First-principles data

With r2SCAN+D3(BJ), we obtain for the (10-10) surface of wurtzite AlN (P63mc) (10.8 Å film) an E_vac − E_VBM of 5.87 eV. Measurements on AlN (P63mc) find an ionisation energy of 9.5 eV (air-exposed epitaxial film, unchanged after sputter and anneal, synchrotron ARUPS).
With PBEsol+D3, we obtain for a sheet of 1T-SnSe2 (P-3m1) (3 layers) a CBM depth below vacuum of 5.38 eV. Experimentally, SnSe2 (P-3m1) has an electron affinity of 5.18 eV (n-type).